First-principles data

crystal  system  theory  remark  log k (base 10, k in s⁻¹) for the surface reaction from the adsorbed state at 250 °C
amorphous SiO₂ surface with an OH density of 4.1 nm⁻²  reaction O-[C3H9Si]* + Ir(acac)3 → O-Ir(acac)2* + [C3H9Si]acac (Ir(acac)3 = tris(acetylacetonato)iridium) at a full inhibitor layer of (dimethylamino)trimethylsilane (bound by SiMe3(NMe2) + H* → SiC3H9* + C2H7N; 2.8 per nm²), less one molecule per cell,, A = 1.45 nm², P = 10 Pa  transition-state theory on rev-vdW-DF2//r2SCAN+rVV10  not checked against measurements; a higher saddle may lie on the way; one patch of a glass that a learned potential made; the slab has a lower form; with estimated vibrations  -21.7
bare W(110)  reaction Hf(NMe2)4 → Hf(NMe2)3* + NMe2* (Hf(NMe2)4 = tetrakis(dimethylamido)hafnium) at a full inhibitor layer of methanesulfonic acid (bound by MeSO3H → CH3SO3* + ½ H2; 6.1 per nm²), 1.48 nm² cell, gas at 10 Pa  transition-state theory on optB88-vdW//r2SCAN+rVV10  not checked against measurements; an inhibitor lifts off the surface, over an unknown barrier; from a constrained structure, not a true saddle; includes a rearrangement of the surface; the inhibitors move aside, over an unknown barrier; with estimated vibrations  -29.7